First-principles data

With HSE06 on r2SCAN+rVV10 geometries, we obtain for Gd-substituted polar orthorhombic HfO2 with Gd on 6.25% of cation sites and 1.56% of the O sites vacant to compensate it ((111) film at +2% biaxial strain, one quasi-random Hf30Gd2O63 cell, uniform polarization reversal with the polar and spacer layers swapping roles) (remark: another path to the same state is lower; 4f levels left out) a calculated energy gap (at the transition state) of 5.1 eV.
With DD-PBE0 on HSE06 geometries, we obtain for the Ti–vacancy complex (Ti_Hf–V_O) in hafnium oxide (HfO2) [Pca2_1] (charge +1, spin 1/2, on the O site with 4 Hf at a mean 2.18 Å, about C1 symmetry, nucleus: O with 1 Ti at 1.91 Å and 2 Hf at 2.12 to 2.13 Å, 1.91 Å from the atom with the most spin) (remark: the electron may be partly the host's own) an isotropic hyperfine parameter a for ¹⁷O of 4.27 MHz, a ¹⁷O dipolar hyperfine coupling T (A∥ = a_iso + 2T) of -0.81 MHz, a CQ(¹⁷O) of 1.59 MHz and a spin-up minus spin-down electron count in the atom's Voronoi cell of -0.002 electrons.
Calculations on the N–H complex (N_O–H_i) in c-indium oxide (net spin 1 μB at charge +1 and 0 μB at charge 0, in a metastable form at charge +1) with HSE06 (remark: one charge is never the lowest (negative U); the host also self-traps holes; from an extrapolated curve; such barriers missed their lab check, and real ones can be far lower) yield a ΔEb for hole capture, q = 0 (classical, from potential energy curves along the configuration coordinate) of 0.00 eV.
With PBE0-D3(BJ) on r2SCAN+rVV10 geometries, we obtain for one Ar atom in amorphous Na2Si2O5 (remark: not checked against measurements; a learned potential made the glass) a permeation energy barrier ΔE_perm (top of the easiest pathway through the glass, with the free gas as zero), median value for 5 cells of 1.67 eV and a median of ETS − E_min for diffusion over 5 cells (TS: highest point of the easiest path through the glass, min: lowest-energy site) of 1.58 eV.
Calculations on gaseous SiEtCl (name: chloro(ethyl)silicon) with binary-encounter-Bethe (BEB) theory on G0W0 levels//ωB97X-D3(BJ) (remark: not checked against measurements) yield an electron-impact total ionization cross section (TICS) at 10 eV of 0.239 Å², an electron-impact total ionization cross section (TICS) at 12 eV of 0.716 Å², an electron-impact total ionization cross section (TICS) at 15 eV of 2.36 Å², an electron-impact total ionization cross section (TICS) at 20 eV of 5.56 Å², an electron-impact total ionization cross section (TICS) at 30 eV of 9.80 Å² and an electron-impact total ionization cross section (TICS) at 50 eV of 12.8 Å².
With r2SCAN+rVV10, we obtain for initially bare GaN(10-10), after adsorbing 12.2 Cl per nm² (0.99 nm² cell) (remark: a rebuilt layer, which a real surface needn't reach; from a provisional projection) a mean Ga–N back-bond ICOHP on the unmodified surface (bonds that stay intact, surface Ga later lifted and bonded to 2 added Cl) of -6.55 eV and a bond-averaged ICOHP after modification between a lifted surface Ga bound to 2 added Cl and the N neighbours to which it is still back-bonded of -5.56 eV.
Calculations on Mn on Ti's site in rutile TiO2 [P42/mnm] (charge 0, spin 3/2, about D2h symmetry, nucleus: Mn with 6 O at 1.90 to 1.93 Å, part of the defect and with the most spin) with HSE06 yield a spin-up minus spin-down electron count in the atom's Voronoi cell of 2.946 electrons, a PAW-sphere s spin population of the atom of 0.016 electrons, a l = 1 component of the spin population in the atom's PAW sphere of 0.029 electrons and a d-projected spin magnetization within the atom's PAW sphere of 2.910 electrons.
Calculations on the product-side complex on the gas-phase ligand-exchange pathway from TaI5 + GeH4 to TaHI4 + GeH3I (singlet) with r2SCAN-D4//ωB97X-D3(BJ) (remark: not checked against measurements) yield a H − H(separated reactants) at 298 K of 14.8 kJ mol⁻¹.
With HSE06 on r2SCAN geometries, we obtain for a Zn atom (bonded to 4 O; 3.84 Å from the defect) (the lower in coupling of 2 such) at an O vacancy holding one H (charge -1; as H on metal; the missing O was bonded to 1 Ga and 2 Zn; nearest metals Ga at 1.5 Å, Zn at 1.5 Å, Zn at 1.9 Å, Zn at 3.1 Å and Zn at 3.2 Å) in Ga-Zn-O in the amorphous phase (Ga:Zn at. ratio 1:5) (remark: such values missed their lab check; a learned potential made the glass; it may ionize in a larger cell; metals trap two of the electrons, and in HSE06 such forms are almost never as stable as charge +1; the sign means little, as η is near 1) a ⁶⁷Zn quadrupolar coupling constant C_Q of 21.7 MHz.
With r2SCAN+rVV10, we obtain for a Cr interstitial defect (Cr_i) in CdMg3Te4 [P-43m] (an ordered alloy) a nearest-neighbor Cr-Te distance (charge state +2) of 2.74 angstrom, a nearest-neighbor Cr-Te distance (charge state +1) of 2.81 angstrom and a nearest-neighbor Cr-Cd distance (charge state 0) of 2.67 angstrom.
Calculations on CH3OH_ad on the iridium (111) facet already bearing Cp ligands at a surface density of 1.9 nm⁻² (1.61 nm² cell) with RPBE//rev-vdW-DF2 (remark: the same calculation in rev-vdW-DF2 missed its lab check on clean surfaces; the layer has a lower arrangement that the search missed) yield a binding energy to the surface (negative if bound) of -0.02 eV.
With r2SCAN + T-matrix and Boltzmann transport, we obtain for a Cr interstitial defect (Cr_i) in 3C-silicon carbide (charge +1, 5 unpaired electrons, no free-carrier scattering, 1e20 defects/cm³, 300 K, relaxation-time approximation) (remark: this method missed its lab check on dopants that give free carriers; the defect's scattering is probably a little low; leaves out scattering by the defect's spin or reorientation; may not be converged in the phonon mesh) a phonon frequency at 50% cumulative lattice thermal conductivity of 2.0 THz and a phonon mean free path at 50% cumulative thermal conductivity of 2800 nm.
Calculations on free-standing 2H-phase MoSe2 monolayer with one Se atom replaced by CH3 with HSE06 (remark: the same atoms are lower as another defect; not checked against measurements) yield a formation energy when neutral (from graphite, H2 gas and solid Se) of 2.87 eV.
With HSE06 on r2SCAN geometries, we obtain for a Zn atom (bonded to 4 O; to 5 O without the defect; 3.56 Å from the defect) at an O vacancy holding one H (charge -1; as H on metal; the missing O was bonded to 3 Ga; nearest metals Ga at 1.8 Å, Ga at 1.8 Å, Ga at 1.9 Å, Zn at 3.6 Å and Ga at 3.6 Å) in Ga-Zn-O in the amorphous phase (Ga:Zn at. ratio 5:1) (remark: such values missed their lab check; a learned potential made the glass; metals trap two of the electrons; the sign means little, as η is near 1) a ⁶⁷Zn quadrupolar coupling constant C_Q of -23.1 MHz.
Calculations on polar orthorhombic (Pca21) ZrO2 with C on 3.12% of the anion sites and compensating vacancies on 3.12% of the O sites (stress-free, Zr32C2O60 cell, lowest unconstrained path found for polarization reversal in 32 formula units) with LDA (remark: not checked against measurements; its saddle is one of uniform reversal) yield an energy barrier to polarisation reversal, ΔEb of 48.1 meV per formula unit.
With PBEsol, we obtain for the band of the Si-O stretch of OH bonded to Si (5 modes per cell) at the reacting site before the step O-H* + SiMe3(NMe2) → O-SiMe3* + HNMe2 on Si(111) slab bearing a single chemisorbed OH on every top-layer atom (1.2 nm² cell) (remark: not checked against measurements; an idealized termination; rough, from few k-points) an IIR per cell (in-plane, x + y) of 59 km/mol.